Calculations on an O atom (bonded to H and C, and to Zn of the surface; accepting an H bond from O, donating an H bond to O) of intact adsorbed EtOH on hydroxylated wurtzite ZnO(0001) (5.6 bridging OH/nm²) (coverage 0.92 × 10¹⁴ cm⁻²) with HSE06 ΔSCF on r2SCAN+rVV10 geometries (remark: not checked against measurements; the slab has an unscreened polarization field; at best metastable, as a reacted form is lower; a bond of the surface opens) yield a core-level O 1s binding-energy shift (relative to O bonded to H and C in gaseous EtOH) of -3.26 eV.
Calculations on a complex of substitutional zinc on the aluminum site and an oxygen-site vacancy (Zn_Al–V_O) in α-Al₂O₃ (charge -1, atom: O with 3 Al at 1.81 to 1.91 Å and 1 Zn at 2.06 Å, 2.1 Å from the defect) with PBEsol ΔSCF on r2SCAN geometries (remark: such values missed their lab check) yield an O 1s core-level shift relative to the perfect crystal of -0.98 eV.
With PBEsol ΔSCF on r2SCAN+rVV10 geometries, we obtain for an O atom (in C9H17HfN2O3; bonded to 2 O) of the adsorbed product of the step O-Hf(C5H5)(NMe2)2* + O3 → O-Hf(NMe2)2(C5H5O3)* (earlier: HfCp(NMe2)3 binds at O-H and loses NMe2 as HNMe2) on α-cristobalite SiO₂(101) surface with 4.9 single silanol groups per nm² (coverage 0.61 × 10¹⁴ cm⁻²) (remark: not checked against measurements; the product may have lower forms; less sure, as electrons probably drifted into a level that the hole pulls down) a core-level O 1s binding-energy shift (relative to O bonded to 2 O in gaseous O3) of -7.29 eV.
With HSE06 ΔSCF, we obtain for an O atom (bonded to 2 Si at 1.65 to 1.66 Å with an angle of 121°; 2.8 Å from the defect's centre; 1.0 Å into the amorphous SiO2 from the interface at the Si face (0001) of 4H-SiC) at an O dangling bond (backed by one Si) with F in place of the O (charge 0; 3.3 Å into the amorphous SiO2 from the interface at the Si face (0001) of 4H-SiC) in a stack of SiO2 on the polar faces of 4H-SiC (remark: atoms' shifts narrowly missed their lab check; one small model of the interface) a defect-induced shift in the O 1s binding energy of the same atom of -0.37 eV.
Calculations on an O atom (bonded to 2 Hf at 2.04 to 2.25 Å and 2 Ru at 2.17 to 2.21 Å; 1.7 Å into the amorphous HfO2 from the electrode's outer plane) in a stack of metal-insulator-metal structure with Ru(0001) electrodes and an amorphous HfO₂ dielectric with PBEsol ΔSCF on r2SCAN geometries (remark: atoms' shifts narrowly missed their lab check; one small model of the interface; the stack has a lower, rebuilt form; the shift's zero is unsure by a few tenths of an eV) yield an O 1s core-level shift with respect to the mean binding energy in a-HfO₂ 3–5.5 Å from the metal of 0.02 eV, an initial-state component of the O 1s BE shift (vs. mean BE 3–5.5 Å from the metal in a-HfO₂) of 0.96 eV and an O 1s binding-energy shift due to final-state effects (reference: average line in amorphous HfO₂, 3 to 5.5 Å from the metal) of -0.94 eV.
With HSE06 ΔSCF on r2SCAN geometries, we obtain for an oxygen-site vacancy (V_O) in cubic Y₂O₃ [Ia3̄, cubic] (charge +2, atom: O with 4 Y at 2.17 to 2.50 Å, 2.9 Å from the defect) (remark: such values missed their lab check) an O 1s core-level shift relative to the perfect crystal of 0.76 eV.
With r2SCAN ΔSCF, we obtain for an O atom (neighbours In at 2.16 Å (which has 6 O), In at 2.16 Å (6 O), In at 2.18 Å (5 O), In at 2.32 Å (6 O)) in amorphous InZnO_x (In/Zn = 1/3) (defect-free, melt-quenched sample 1) (remark: not checked against measurements; a learned potential made the glass) an O 1s chemical shift in binding energy, referenced to the average of all O sites in the defect-free film of -0.23 eV.
Calculations on an O atom (neighbours Ga at 1.87 Å (which has 4 O), In at 2.09 Å (6 O), In at 2.12 Å (5 O)) in amorphous InGaZnO4 of low density (4.75 g/cm³) (defect-free, quenched sample 5) with HSE06 ΔSCF on r2SCAN geometries (remark: not checked against measurements; a learned potential made the glass) yield an O 1s chemical shift in binding energy, referenced to the average of all O sites in the defect-free film of -0.43 eV.